r2SCAN+D3(BJ)-ATM predicts that MgLi₂Br₂Cl₂ [Cmmm] has a formation energy from the elements of -2.0 eV per atom.
LDA gives tantalum vanadium molybdenum phosphide (TaV₂MoP₄) [Pmm2] a formation energy from the elements of -0.9 eV per atom.
PET-OMat-S (machine-learned potential) gives the Hg-Y-Au-Ga compound HgYAuGa [F4̄3m] a formation energy from the elements of -0.5 eV per atom.
r²SCAN gives indium gallium selenide (InGaSe₃) [Cc] a formation energy from the elements of -0.7 eV per atom.
TM predicts that ZnBe₃SeTe₃ [R3m] has a formation energy from the elements of -0.4 eV per atom.
GGA-PBEsol predicts that lanthanum yttrium gallium silicide (LaYGaSi) [Amm2] has a formation energy from the elements of -0.7 eV per atom.
GGA-PBEsol gives Au₂InAsSe₄ [P1] a formation energy from the elements of -0.1 eV per atom.
r²SCAN predicts that the W-Ir compound WIr [P4/mmm] has a formation energy from the elements of -0.3 eV per atom.
LDA predicts that monoclinic silver(I) carbonate (remark: doubtful: it includes the strain energy of another functional's geometry) has a formation energy from the elements of -0.9 eV per atom. In experiments on it, the formation enthalpy is -506.14 kJ/mol (298 K).
HSE predicts that Ag4C2S3O3 [Pm] (remark: doubtful: it includes the strain energy of another functional's geometry) has a formation energy from the elements of -0.4 eV per atom.
LDA predicts that zirconium nickel germanide (Zr₈Ni₃Ge) [P422] (remark: doubtful: it includes the strain energy of another functional's geometry) has a formation energy from the elements of -0.4 eV per atom.
SCAN predicts that ordered LiInSe₁.₅Te₀.₅ [C2] (remark: doubtful: it includes the strain energy of another functional's geometry) has a formation energy from the elements of -0.9 eV per atom.
PBEsol+SOC gives TaHfCS [P6̄m2] (remark: doubtful: it includes the strain energy of another functional's geometry) a formation energy from the elements of -1.1 eV per atom.
r2SCAN+D3(BJ) predicts that ordered In₀.₅Al₀.₅S₀.₅Se₀.₅ [Pm] has a formation energy from the elements of -0.8 eV per atom.
MS-PBEl predicts that Ti2PdPtZn2In2 [P-4m2] has a formation energy from the elements of -0.4 eV per atom.
r²SCAN predicts that Ca2AlSn3Ge4 [Cm] has a formation energy from the elements of -0.2 eV per atom.
GGA-PBEsol gives Y2Hf2O7 [C2/m] a formation energy from the elements of -3.6 eV per atom.
PET-MAD-S 1.6 (machine-learned potential) predicts that ordered CdS₀.₂Te₀.₈ [R3m] has a formation energy from the elements of -0.6 eV per atom.
SevenNet-0 (machine-learned potential) predicts that the Ti-W-Sn compound TiW₂Sn [Ama2] has a formation energy from the elements of -0.1 eV per atom.
GGA-PBEsol gives gamma-Rh₂SrAs₂ a formation energy from the elements of -0.8 eV per atom.
HSE gives the Mn-Ru-Bi compound MnRuBi₄ [P2/m] (remark: not the ground state; doubtful: it includes the strain energy of another functional's geometry) a formation energy from the elements of 0.1 eV per atom.
RPA@r2SCAN predicts that the Ag-Al compound Ag₂Al [I4/mmm] has a formation energy from the elements of 0.0 eV per atom.
GGA-PBEsol gives K3Na6AsP2 [Immm] a formation energy from the elements of -0.3 eV per atom.
GGA-PBEsol gives ordered Ga₀.₅Sc₀.₅YN₂ [Cm] a formation energy from the elements of -1.4 eV per atom.